| Formula | Symmetry | Theory | Result |
|---|---|---|---|
| Cs2ReI2Br4 | I4/mmm, no. 139 | r2SCAN+rVV10 | number of electrons in occupied 4p states per Br atom 5.4; occupied Br 4p band centre relative to the VBM -2.17 eV |
| Mg3Rh2AuIn3 | P-62m, no. 189 | r2SCAN meta-GGA | number of electrons in occupied 4d states per Rh atom 8.6; Rh 4d-band center vs. EF (occupied states) -2.16 eV; number of electrons in occupied 5d states per Au atom 9.7; Au 5d-band center vs. EF (occupied states) -5.42 eV; number of electrons in occupied 5s states per In atom 1.3; In 5s-band center vs. EF (occupied states) -6.07 eV |
| Tl3PaS4 | Cmmm, no. 65 | r2SCAN+rVV10 | number of electrons in occupied 6s states per Tl atom 1.9; occupied Tl 6s band centre relative to the VBM -4.65 eV; number of electrons in occupied 6p states per Tl atom 0.9; number of electrons in occupied 6d states per Pa atom 2.7; number of electrons in occupied 5f states per Pa atom 1.6; occupied Pa 5f band centre relative to the VBM -1.91 eV |
| SmV2O6(IO3) | Pbcm | r2SCAN meta-GGA | number of electrons in occupied 2p states per O atom 4.8; occupied O 2p band centre relative to the VBM -2.22 eV |
| Mn2IrGa | P4/mmm, no. 123 | r2SCAN meta-GGA | number of electrons in occupied 3d states per Mn atom 5.6; Mn 3d-band center vs. EF (occupied states) -3.30 eV; number of electrons in occupied 5d states per Ir atom 8.2; Ir 5d-band center vs. EF (occupied states) -3.03 eV; number of electrons in occupied 4s states per Ga atom 1.3; Ga 4s-band center vs. EF (occupied states) -7.64 eV |
| MnCr2V3(PO4)6 | P1, no. 1 | r2SCAN+U | number of electrons in occupied 3d states per Mn atom 5.1; occupied Mn 3d band centre relative to the VBM -1.92 eV; number of electrons in occupied 3d states per Cr atom 4.0; occupied Cr 3d band centre relative to the VBM -4.02 eV; number of electrons in occupied 3d states per V atom 3.0; occupied V 3d band centre relative to the VBM -3.05 eV |
| LaFe2Ge2 | I4/mmm, no. 139 | r2SCAN meta-GGA | number of electrons in occupied 5d states per La atom 2.3; La 5d-band center vs. EF (occupied states) -2.60 eV; number of electrons in occupied 4f states per La atom 0.2; La 4f-band center vs. EF (occupied states) -1.77 eV; number of electrons in occupied 3d states per Fe atom 6.7; Fe 3d-band center vs. EF (occupied states) -2.71 eV |
| KInCl3 | P-3, no. 147 | r2SCAN+rVV10 | number of electrons in occupied 3p states per K atom 6.0; occupied K 3p band centre relative to the VBM -11.90 eV; number of electrons in occupied 5s states per In atom 1.0; occupied In 5s band centre relative to the VBM -4.54 eV; number of electrons in occupied 5p states per In atom 1.4; number of electrons in occupied 3p states per Cl atom 5.5 |